Task: estimate the r2SCAN result for a carbon interstitial paired with a nitrogen interstitial (C<sub>i</sub>–N<sub>i</sub>) in diamond cubic Si (Fd-3m) (charge -1, Cs symmetry, local vibrational mode: the highest of 6, mainly a stretch of Si-C).
Answer: fractional contribution of the defect's carbon atom to the kinetic energy of the mode 0.78, fractional contribution of the defect's nitrogen atom to the kinetic energy of the mode 0.11, kinetic energy fraction of the mode localized on a Si neighbor at 1.77 Å from the defect C 0.07, kinetic energy fraction of the mode localized on a Si neighbor at 1.77 Å from the defect N 0.02 and vibration angle of the defect's C atom from a ⟨111⟩ direction 16 deg